DFT results

According to LAK on r2SCAN geometries, an O atom (bonded to 3 In at 2.02 to 2.11 Å) in low-density amorphous structure of InGaZnO4 at 4.75 grams per cubic centimetre (defect-free, quenched sample 3) (remark: such values missed their lab check; a learned potential made the glass) has a quadrupole coupling C_Q of ¹⁷O of 3.27 MHz.